* BaSr2AlO4F (I4/mcm): r2SCAN rms displacement at 298 K (Ba, c) 0.074 Å, rms displacement at 298 K (Ba, perpendicular to c) 0.085 Å, rms displacement at 298 K (Sr, c) 0.077 Å, rms displacement at 298 K (Sr, perpendicular to c) 0.072 Å, rms displacement at 298 K (Al, c) 0.059 Å, rms displacement at 298 K (Al, perpendicular to c) 0.069 Å
* strontium rhodium fluoride Sr2RhF7 (P2_1/c): r2SCAN rms displacement at 298 K (Sr, a) 0.105 Å, rms displacement at 298 K (Sr, b) 0.098 Å, rms displacement at 298 K (Sr, c) 0.098 Å, rms displacement at 298 K (Rh, a) 0.079 Å, rms displacement at 298 K (Rh, b) 0.083 Å, rms displacement at 298 K (Rh, c) 0.084 Å